DFT results

At the DFT (r2SCAN) level, the 14 O atoms (those within 4 Å of the defect) at an O vacancy holding one H (charge +1; as H on metal; the missing O was bonded to 1 In and 2 Ga; nearest metals Ga at 1.5 Å, Ga at 2.0 Å, In at 2.5 Å, In at 3.2 Å and Ga at 3.6 Å) in amorphous InGaZnO4 (cooled at 3 K/ps) (remark: not checked against measurements; a learned potential made the glass; includes a lasting rearrangement of the glass; without the cell's charged background, about 0.2 eV higher per unit of positive charge) shows a mean initial-state chemical shift in O 1s binding energy with respect to the same sites in the defect-free host of 0.15 eV.